Calculated properties

ordered Sn0.75Si0.25 (P-4m2, No. 115) was studied in GGA-PBE, where its Voigt–Reuss–Hill shear modulus equals 25.72 GPa, its isotropic Young's modulus in the Voigt–Reuss–Hill (VRH) scheme equals 64.48 GPa and its enthalpy of mixing ΔH_mix with respect to pure Fd-3m silicon and Fd-3m tin equals 111.3 meV atom⁻¹.

TiGeSi2N4O2 (P1, No. 1) was studied in GGA-PBE, where its Voigt–Reuss–Hill shear modulus equals 58.85 GPa, its isotropic Young's modulus in the Voigt–Reuss–Hill (VRH) scheme equals 147.8 GPa, its maximum phonon frequency at Γ (simulation cell) equals 945.7 cm-1, its enthalpy of mixing ΔH_mix from the P21 end members GeSiN2O and TiSiN2O equals 13.48 meV atom⁻¹, its Poisson's ratio (Hill) equals 0.255 and its aggregate compressional wave velocity VP equals 7.504 km/s.

Within PET-OMAD-S (machine-learned potential), ordered InAs0.125P0.375Sb0.5 (P3m1, No. 156) is found to have a Voigt–Reuss–Hill shear modulus of 21.26 GPa, an isotropic Young's modulus in the Voigt–Reuss–Hill (VRH) scheme of 55.69 GPa, an elastic constant C11 of 77.44 GPa, an elastic constant C12 of 38.70 GPa, an elastic constant C13 of 27.06 GPa and an elastic constant C33 of 99.48 GPa.

Within GGA-PBEsol, ordered Al0.5In0.5GaO3 (R3, No. 146) is found to have a Voigt–Reuss–Hill shear modulus of 89.72 GPa, an isotropic Young's modulus in the Voigt–Reuss–Hill (VRH) scheme of 234.9 GPa, a maximum phonon frequency at Γ (simulation cell) of 662.8 cm-1, an enthalpy of mixing ΔH_mix from the R3c end members InGaO3 and AlGaO3 of 20.34 meV atom⁻¹, a Poisson's ratio (Hill) of 0.309 and an aggregate compressional wave velocity VP of 7.246 km/s.

Within PET-OMAD-S (machine-learned potential), TaW2Mo2C5 (P3m1, No. 156) is found to have a Voigt–Reuss–Hill shear modulus of 212.3 GPa, an isotropic Young's modulus in the Voigt–Reuss–Hill (VRH) scheme of 524.0 GPa, an elastic constant C11 of 572.2 GPa, an elastic constant C12 of 174.0 GPa, an elastic constant C13 of 184.7 GPa and an elastic constant C33 of 751.8 GPa.

ScGaF6 (R-3, No. 148) was studied in PET-MAD-S 1.6 (machine-learned potential), where its Voigt–Reuss–Hill shear modulus equals 30.10 GPa, its isotropic Young's modulus in the Voigt–Reuss–Hill (VRH) scheme equals 61.78 GPa, its maximum phonon frequency at Γ (simulation cell) equals 639.0 cm-1, its enthalpy of mixing ΔH_mix from the R-3c end members GaF3 and ScF3 equals -0.473 meV atom⁻¹, its Poisson's ratio (Hill) equals 0.026 and its aggregate compressional wave velocity VP equals 4.168 km/s.

ordered Zr0.5Ti0.5Si (Pmn21, No. 31) was studied in PET-MAD-S 1.6 (machine-learned potential), where its Voigt–Reuss–Hill shear modulus equals 90.69 GPa and its isotropic Young's modulus in the Voigt–Reuss–Hill (VRH) scheme equals 221.3 GPa.

Within PET-OMAD-S (machine-learned potential), In3Ga2P2As3 (R3m) is found to have a Voigt–Reuss–Hill shear modulus of 30.43 GPa, an isotropic Young's modulus in the Voigt–Reuss–Hill (VRH) scheme of 78.25 GPa, an elastic constant C11 of 107.2 GPa, an elastic constant C12 of 40.13 GPa, an elastic constant C13 of 33.67 GPa and an elastic constant C33 of 118.7 GPa.